With transition-state theory on HSE06-D3(BJ)//r²SCAN+rVV10, we obtain for bis(tert-butylimido)bis(dimethylamido)molybdenum adsorbed on a full inhibitor layer of (dimethylamino)trimethylsilane (bound by SiMe3(NMe2) + H* → SiC3H9* + C2H7N; 2.7 per nm²) on amorphous Al2O3 with 7.2 OH/nm² (surface cell area 1.11 nm², p = 10 Pa) (remark: not checked against measurements; crowded by its periodic images; one patch of a glass that a learned potential made; the slab has a lower form; with estimated vibrations) a common logarithm of the fraction of sites occupied by the intact molecule at equilibrium at 250 °C, disregarding reactions of -7.0.
Calculations on tetrakis(dimethylamido)hafnium adsorbed on a full inhibitor layer of acetic acid (bound by AcOH + OH* → C2H3O2* + H2O; 3.4 per nm²) on amorphous SiO2 with 4.1 OH/nm² (surface cell area 1.45 nm², p = 10 Pa) with transition-state theory on ωB97M-V//r²SCAN+rVV10 (remark: not checked against measurements; one patch of a glass that a learned potential made; the slab has a lower form; with estimated vibrations) yield a common logarithm of the fraction of sites occupied by the intact molecule at equilibrium at 250 °C, disregarding reactions of -7.9.